Crystal	Symmetry	Case	expt.	Method	Remark	Result
CsTlNiSe2	#44	-	-	DFT-PBEsol	-	largest normal-mode wavenumber at the simulation cell's Brillouin-zone center 283.9 1/cm
Hf2GaB	#160	-	-	PET-OMat-S (machine-learned potential)	-	elastic modulus C44 58.32 GPa; largest normal-mode wavenumber at the simulation cell's Brillouin-zone center 554.0 1/cm; VRH Poisson's ratio 0.276; speed of sound (longitudinal, polycrystalline) 4.246 km s⁻¹; S-wave velocity of the polycrystalline material 2.361 km s⁻¹; elastic-constant Debye temperature TD 300.3 K
Ti3Sb	#63	-	-	DFT-r2SCAN	-	formation energy from the elements -0.4 eV atom⁻¹
VCoSiGe	#11	SL with (m, n) = (2, 2)	-	DFT (LDA)	doubtful: it includes the strain energy of another functional's geometry	formation energy from the elements -0.4 eV atom⁻¹
Ti2GaO	#194	-	-	DFT-r2SCAN	-	density of states within about 0.4 eV of the Fermi energy 0.611 states/eV per atom
Sr4AgAuO4F2	#12	-	-	DFT-PBEsol	doubtful	directionally averaged hole effective mass (harmonic mean) 7.432 mₑ
PbSnSe2	-	sheet, two layers, turned 180°, Pb over a deeper Se	-	r2SCAN+rVV10	-	calculated E_gap 0.0 eV
Rh3Ir	#139	-	-	DFT-PBEsol	-	density of states within about 0.4 eV of the Fermi energy 1.207 states/eV per atom
VMoC2	#156	SL with (m, n) = (4, 4)	-	DFT-PBEsol	-	cell volume per atom 10 Å^3/atom
ordered Mg2Zn0.5Hg0.5As2	#156	SL with (m, n) = (1, 1)	-	DFT-r2SCAN	-	onset energy of strong light absorption (abs. coeff. 10/μm) 1.732 eV; reflectivity R(λ = 589 nm) 41.56 %; index of refraction n for 589 nm light 4.291; 589 nm extinction coefficient 1.173; index of refraction n for 193 nm light 1.131; 193 nm extinction coefficient 2.549
ordered HfS0.5Se1.25Te0.25	#156	-	-	HSE06+D3(BJ)	-	calculated E_gap 0.0 eV
AgGaS2	P-4m2	-	AgGaS2 (I-42d): formation enthalpy -302.8 kJ/mol (298 K, EMF)	DFT-HSE06	-	formation energy from the elements -0.6 eV atom⁻¹
Sr3CaCuAgSb2	#25	SL with (m, n) = (1, 1)	-	WC	doubtful: the gap is so narrow that the bands may be crossed or inverted	calculated E_gap 0.0 eV
ZrTaSiGe3	#25	SL with (m, n) = (1, 1)	-	SCAN	-	calculated E_gap 0.0 eV
TiS2	#122	-	TiS2 (1T, P-3m1): band gap 0.17 eV	DFT-HSE06	-	calculated E_gap 2.3 eV
Mg2Ga2S5	-	sheet, two layers, parallel, S over S	-	r2SCAN+D4	-	calculated lowest direct bandgap 1.891 eV